First-principles data

When Hf7Ta [Im-3m] is calculated with HSE06 (remark: doubtful: the cell and its end members may not have kept one structure), the energy of mixing from Ta and Hf in the Im-3m structure is 45.59 meV/atom.